r2SCAN ΔSCF gives a metal with a share of the trapped electrons at an O vacancy (charge 0) in amorphous InGaZnO<sub>4</sub> with a low mass density of 5.53 g cm⁻³ (remark: not checked against measurements; a learned potential made the glass; some sites may ionize in a larger cell; some sites include a lasting rearrangement of the glass) an average Ga 2p binding energy shift for 23 sites occupied by Ga, with respect to the Ga average in the defect-free film of -0.50 eV, a lower end of the range of Ga 2p binding-energy shifts ΔE<sub>b</sub> at 23 Ga sites (zero at the Ga mean of the film without defects) of -1.22 eV, a highest gallium 2p binding-energy shift among the 23 sites occupied by gallium, with that element's mean in the defect-free film taken as zero of 0.27 eV, a 1σ spread of the Ga 2p core-level binding-energy shift over 23 sites where that atom is Ga of 0.33 eV, an average In 3d binding energy shift for 26 sites occupied by In, with respect to the In average in the defect-free film of -0.30 eV and a lower end of the range of In 3d binding-energy shifts ΔE<sub>b</sub> at 26 In sites (zero at the In mean of the film without defects) of -1.34 eV.